First-principles data

Q: What does r2SCAN+SOC give for scandium monotelluride (ScTe) (space group P4/nmm)?
A: The mean density of states in a window of roughly ±0.2 eV centred on EF is 0.610 states/eV per atom, the average vF is 3.834 10⁵ m/s and the energy relative to the NiAs-type phase is 60.16 meV atom⁻¹.

Task: estimate the HISS+SOC result for CuNiTe (space group F4̄3m) (-3% biaxial (001) strain at constant perpendicular cell length).
Answer: mean density of states in a window of roughly ±0.2 eV centred on EF 0.334 states/eV per atom, average vF 8.792 10⁵ m/s, strain energy Es 23.88 meV atom⁻¹ and average in-plane stress (tensile positive) -8.546 GPa

Q: What does LDA give for Ir2Ni (space group Immm)?
A: The mean density of states in a window of roughly ±0.2 eV centred on EF is 1.044 states/eV per atom and the average vF is 3.848 10⁵ m/s.

Task: estimate the optB88-vdW result for Ag₂AuZr (space group I4̄m2).
Answer: mean density of states in a window of roughly ±0.2 eV centred on EF 0.684 states/eV per atom and average vF 4.041 10⁵ m/s

Task: estimate the LDA result for CoTi₂Si (space group F4̄3m).
Answer: mean density of states in a window of roughly ±0.2 eV centred on EF 0.878 states/eV per atom, average vF 1.385 10⁵ m/s, spin polarisation in the vicinity of the Fermi level 27.17 %, polycrystalline shear modulus in the Voigt-Reuss-Hill approximation 50.10 GPa, aggregate Young's modulus Y (VRH) 137.4 GPa and single-crystal elastic constant C11 245.1 GPa

Task: estimate the WC result for TiHf₃CN₃ (space group Pm3̄m).
Answer: mean density of states in a window of roughly ±0.2 eV centred on EF 0.363 states/eV per atom

Task: estimate the optB88-vdW result for InMg₃Ni₂Rh₂ (space group Fmmm).
Answer: mean density of states in a window of roughly ±0.2 eV centred on EF 0.250 states/eV per atom

Q: What does HSE06 give for ZnPd₂Ir (space group I4/mmm)?
A: The mean density of states in a window of roughly ±0.2 eV centred on EF is 0.719 states/eV per atom and the average vF is 3.036 10⁵ m/s.